Computed values

formula; case; method; remark; electric quadrupole coupling constant C_Q of the O-17 nucleus [MHz]; quadrupole asymmetry parameter η
amorphous InGaZnO₄ quenched at 3 K/ps; "O atom (bonded to 1 In, 1 Ga and 1 Zn; 3.96 Å from the defect) at interstitial H (charge -1; as H on metal; nearest metals Zn at 1.8 Å, Zn at 2.0 Å, Ga at 2.0 Å, Ga at 2.8 Å and Zn at 3.1 Å)"; DFT-r2SCAN; "such values missed their lab check; a learned potential made the glass; usually not the lowest form at this charge"; 4.59; 0.54